## TiCrGaC [P-3m1]
r2SCAN results
volume: 12.9 Å³/atom

## K2AcPuSe4 [P2/m]
r²SCAN+rVV10 results
volume: 32.0 Å³/atom

## CoRhPt2 [P4/mmm]
r2SCAN results
volume: 14.0 Å³/atom

## Ti3Pd7 [C2/m]
r2SCAN results
volume: 14.9 Å³/atom

## Zn2Ga3Al7 [P2/m]
r2SCAN results
volume: 16.6 Å³/atom

## SrMg6Au4 [P-6m2]
r2SCAN results
volume: 21.1 Å³/atom

## La6Mg23Bi [Fm-3m]
r2SCAN results
volume: 26.6 Å³/atom

## Y4RuCd [F-43m]
r2SCAN results
volume: 26.3 Å³/atom